Task: estimate the HSE06 result for the (010) surface of Fe2P2O7 (C2/m) (8.0 Å film).
Answer: net magnetic moment 0.73 μB/atom

Task: estimate the LDA result for Sc5SiTe4 (I4/m, #87) (remark: doubtful: it includes the strain energy of another functional's geometry).
Answer: formation energy -1.18 eV/atom

Q: What does r2SCAN give for an aluminum substitutional on arsenic in BaTaRuAs2 (I-4m2, #119) (substituted fraction x = 1/10)?
A: The density of states within about 0.4 eV of the Fermi level is 0.419 states/eV per atom.

Q: What does PBEsol give for ordered ZnS0.25Se0.25Te0.5 (I-42m, #121)?
A: The bulk modulus is 59 GPa.

Q: What does LDA give for ordered In0.6Ga0.4Sb (Cm, #8)?
A: The calculated gap between filled and empty levels is 0.037 eV.

Task: estimate the HSE06 result for V4ZnC2S(11-20) (P-6m2, #187) (7.5-Å-thick slab) (remark: doubtful: it includes the strain energy of another functional's geometry).
Answer: surface energy 2.32 J/m2

Q: What does r2SCAN give for a gallium substitutional on iron in YFe2O4 (P2/m, #10) (substituted fraction x = 1/8) (remark: doubtful: the moment doesn't fit the electron count, so bands are partly filled on this k-mesh)?
A: The net spin moment of the cell is 4.739 μB and the largest spin moment on one atom is 3.693 μB.

Task: estimate the PBEsol result for Ti4Ag3 (I4/mmm, #139).
Answer: density of states within about 0.2 eV of the Fermi level 0.627 states/eV per atom, shear modulus (Hill average) 48.34 GPa, Young's modulus (Hill average) 128.2 GPa, elastic constant C11 217.9 GPa, elastic constant C12 43.09 GPa and elastic constant C13 106.6 GPa

Task: estimate the r2SCAN+rVV10 result for BaCoO3(100) (Cmcm, #63) (5.7-Å-thick slab).
Answer: surface energy 0.80 J/m2

Q: What does HSE06 give for a chlorine substitutional on sulfur in a sheet of TiS2 (substituted fraction x = 1/24)?
A: The calculated widest gap near the Fermi level is 0.915 eV and the calculated gap between filled and empty levels is 0.000 eV.

Task: estimate the r2SCAN+SOC result for a neutral Pt vacancy (site 1 of 4) in MgPt9Al2 (P4/mmm) (48-atom cell, from the pure elements) (remark: doubtful: it includes the strain energy of another functional's geometry).
Answer: formation energy 1.89 eV

Task: estimate the PBEsol result for a neutral vacant barium site (site 1 of 2) in LiBa3Ta2O9 (P-3m1, #164) (pure-element reservoirs, 30-atom supercell).
Answer: formation energy 9.63 eV

Task: estimate the r2SCAN result for Li8Pb3(110) (C2/m, #12) (4.0-Å-thick slab).
Answer: work function 2.91 eV

Task: estimate the r2SCAN result for the (11-20) surface of AcGaF6 (R-3m) (7.1 Å film).
Answer: surface energy 0.40 J/m2

Task: estimate the TM result for HfTiMoC2N (Imm2).
Answer: density of states within about 0.4 eV of the Fermi level 0.371 states/eV per atom and energy of mixing from Hf2MoC2N and Ti2MoC2N in the Imm2 structure 2.755 meV/atom

Task: estimate the LDA result for the (101) surface of ZrNi2Ge3 (I4/mmm) (7.7 Å film).
Answer: density of states within about 0.2 eV of the Fermi level 0.659 states/eV per atom

Q: What does WC give for a neutral vacant calcium site in CaYNi2As2 (P-3m1, #164) (calculated in a cell of 24 atoms)?
A: The density of states within about 0.4 eV of the Fermi level is 0.719 states/eV per atom.

Task: estimate the r2SCAN+SOC result for a neutral aluminum-on-arsenic antisite (site 1 of 2) in In2Al2NAs3 (Amm2, #38) (calculated in a cell of 32 atoms).
Answer: density of states within about 0.4 eV of the Fermi level 0.148 states/eV per atom

Task: estimate the HSE06 result for the (11-20) surface of Na2ThF6 (P-31m) (5.6 Å film).
Answer: ionization energy 9.38 eV

Q: What does SCAN+rVV10 give for Sc4FeAl3(110) (P4/mmm, #123) (9.1-Å-thick slab)?
A: The net magnetic moment is 0.08 μB/atom.

Q: What does HISS give for Y2Sc4Sn3O2(101) (I4/mmm, #139) (8.5-Å-thick slab)?
A: The density of states within about 0.2 eV of the Fermi level is 0.288 states/eV per atom.

Task: estimate the HSEsol result for a sheet of Zr2TiPdTe8.
Answer: electron affinity 4.71 eV

Task: estimate the PBEsol result for a neutral Si vacancy in PtGaSi (P4/nmm) (24-atom cell).
Answer: density of states within about 0.4 eV of the Fermi level 0.395 states/eV per atom

Task: estimate the r2SCAN result for CaCuO2 (Cmcm, #63).
Answer: lattice constant a 3.310 Å, lattice constant b 15.69 Å and lattice constant c 3.839 Å